DFT results

Cr2Ti (Fd-3m), Nb_{Ti} center, 1 of 8 replaced | r2SCAN | substitution energy E_sub: -0.02 eV
ZrSc3 (P4/mmm) | r2SCAN | formation energy per atom: 0.04 eV atom⁻¹
In3Rh2La3 (P31m) | BEEF-vdW | electronic DOS in a window of about ±0.4 eV centered on the Fermi energy: 0.773 states/eV per atom
Sc2Hf2N3 (C2/m), (001) surface, 10.8 Å film | HISS (remark: doubtful: it includes the strain energy of another functional's geometry) | surface energy γ: 1.77 J m⁻²
Zn2CdS3(100) surface (Imm2), 9.7 Å thick layer | r²SCAN+D4 | ionization energy: 6.23 eV
TiIrAu (C2/m), Ag substituting for Ir, 1 in 12 | SOGGA (remark: doubtful: it includes the strain energy of another functional's geometry) | substitution energy E_sub: 1.00 eV
In3Hf2Mg(100) surface (Cmmm), 6.2 Å thick layer | HSE06 | calculated VBM–CBM gap: 0.00 eV
NiRhLa2B2N2 (P-4m2), Vac_{N}^0 center, relative to the pure elements, supercell of 32 atoms | TM (remark: doubtful: it includes the strain energy of another functional's geometry) | ΔE_f: 3.19 eV